{"formula": "Mo4BSi(110) surface", "sg": "P4/mcc, No. 124", "case": "8.1 Å thick layer", "xc": "DFT-r2SCAN", "surface energy γ [J/m2]": 2.90}
{"formula": "Ga4NiTi5", "sg": "P4/mmm, No. 123", "xc": "r2SCAN-L", "remark": "doubtful: it includes the strain energy of another functional's geometry", "formation energy per atom [eV atom⁻¹]": -0.44}
{"formula": "HNiOCl(11-20) surface", "sg": "P6_3mc, No. 186", "case": "5.0 Å thick layer", "xc": "r2SCAN+rVV10", "electron affinity [eV]": 5.08}
{"formula": "L12-ordered Cu3Ag(111) surface", "case": "4.3 Å thick layer", "xc": "DFT (LDA)", "calculated energy band gap [eV]": 0.00}